N12 run on rhombohedral Al1 C1 O1 Y1 [R-3m], (11-20) slab, 3.4 Å film (remark: doubtful: it includes the strain energy of another functional's geometry) finished: surface energy = 1.5 J/m^2
DFT-PBEsol run on Y3Rh [Pnma], (100) surface, 10.6 Å film finished: surface energy = 1.3 J/m^2
PET-OMat-S (machine-learned potential) run on trigonal Al2 C2 Hf3 V1 [P3m1], (11-20) slab, 7.9 Å film finished: surface energy = 2.1 J/m^2
DFT (LDA) run on In4GaP4As [Imm2], (100) surface, 8.2 Å film (remark: doubtful: it includes the strain energy of another functional's geometry) finished: surface energy = 0.8 J/m^2
r2SCAN+rVV10 run on cubic Ag1 Ga1 In1 La1 [F-43m], (110) slab, 7.5 Å film finished: surface energy = 1.0 J/m^2
HSE12s+SOC run on In3SnBi [C2/m], (100) surface, 11.4 Å film (remark: doubtful: it includes the strain energy of another functional's geometry) finished: surface energy = 0.3 J/m^2
DFT-HSE06 run on orthorhombic BeSiN2 [Pna21], (010) surface, 14.4 Å film finished: surface energy = 2.6 J/m^2
WC run on Sc4Pd2Al [R-3m], (0001) surface, 14.7 Å film (remark: doubtful: it includes the strain energy of another functional's geometry) finished: surface energy = 1.0 J/m^2
CHGNet 0.3.0 (machine-learned potential) run on rhombohedral Co1 F6 Rh1 [R-3], (11-20) slab, 5.0 Å film finished: surface energy = 0.5 J/m^2
MS1 run on B3PAsSb [Cm], (010) surface, 5.1 Å film (remark: doubtful: it includes the strain energy of another functional's geometry) finished: surface energy = 1.5 J/m^2
DFT-PBEsol run on monoclinic Bi2 Ir1 [C2/m], (001) slab, 5.8 Å film (remark: doubtful: the cells may differ in a second way, such as a distortion that only some of them made, so their differences needn't come from the stated change) finished: surface energy = 0.5 J/m^2
DFT-r2SCAN run on cubic Al1 Mn1 [Pm-3m], (110) slab, 14.4 Å film finished: surface energy = 1.5 J/m^2
DFT-r2SCAN run on cubic Al1 Au4 [P213], (001) slab, 6.9 Å film finished: surface energy = 1.0 J/m^2
DFT-r2SCAN run on MgYZn [P-62m], (10-10) surface, 19.3 Å film finished: surface energy = 1.3 J/m^2
MACE-MPA-0 (machine-learned potential) run on cubic Al2 Ir1 Rh1 [Fm-3m], (110) slab, 10.5 Å film finished: surface energy = 1.9 J/m^2
PET-OMAD-S (machine-learned potential) run on SrPtGa [P-6m2], (11-20) surface, 10.8 Å film finished: surface energy = 0.9 J/m^2
HISS run on Fe3Co2Ni [P3m1], (11-20) surface, 7.3 Å film (remark: not the ground state; doubtful: it includes the strain energy of another functional's geometry) finished: surface energy = 1.0 J/m^2
PET-OMAD-S (machine-learned potential) run on tetragonal Br2 Cd1 Cl2 Rb2 [I4/mmm], (100) slab, 10.4 Å film finished: surface energy = 0.2 J/m^2
optB86b-vdW run on monoclinic Bi2 Se1 Te2 [P21/m], (100) slab, 12.3 Å film (remark: doubtful: it includes the strain energy of another functional's geometry) finished: surface energy = 0.3 J/m^2
DFT-PBEsol run on Mg3Zr2 [R-3m], (10-11) surface, 11.0 Å film finished: surface energy = 1.2 J/m^2
MACE-MPA-0 (machine-learned potential) run on tetragonal Nb1 Ta8 [I4/mmm], (110) slab, 13.9 Å film finished: surface energy = 2.2 J/m^2
DFT-HSE06 run on cubic Lu1 Po1 [Fm-3m], (110) slab, 8.7 Å film (remark: doubtful: it includes the strain energy of another functional's geometry) finished: surface energy = 0.5 J/m^2
DFT-r2SCAN run on rhombohedral Au4 Ca2 Mg1 Sr1 [R-3m], (10-10) slab, 7.2 Å film finished: surface energy = 0.7 J/m^2
DFT-HSE06 run on orthorhombic Ca3 N3 Ta1 [Cmcm], (001) slab, 12.7 Å film finished: surface energy = 0.8 J/m^2
DFT-PBEsol run on Ti2Ag [I4/mmm], (101) surface, 11.3 Å film finished: surface energy = 2.1 J/m^2
DFT-PBEsol run on HfMnO4 [P2/c], (010) surface, 10.3 Å film (remark: not the ground state) finished: surface energy = 0.9 J/m^2
PET-OMat-S (machine-learned potential) run on Ba3In2Ge2 [Immm], (100) surface, 6.7 Å film finished: surface energy = 0.5 J/m^2
DFT-HSE06 run on tetragonal Ni1 Ta8 [I4/mmm], (110) slab, 13.5 Å film (remark: doubtful: it includes the strain energy of another functional's geometry) finished: surface energy = 2.9 J/m^2
DFT-r2SCAN run on orthorhombic Ag1 Pd5 [Cmmm], (010) slab, 17.6 Å film finished: surface energy = 1.7 J/m^2
PET-MAD-S 1.6 (machine-learned potential) run on cubic Cu1 La1 Mg1 Zn1 [F-43m], (110) slab, 9.7 Å film finished: surface energy = 0.9 J/m^2
DFT-HSE06 run on orthorhombic Ga1 Nb1 O4 [Pnc2], (010) slab, 9.3 Å film finished: surface energy = 1.3 J/m^2
PET-OMat-S (machine-learned potential) run on tetragonal Ga3 Ni1 Sr1 [I4mm], (100) slab, 8.5 Å film finished: surface energy = 0.8 J/m^2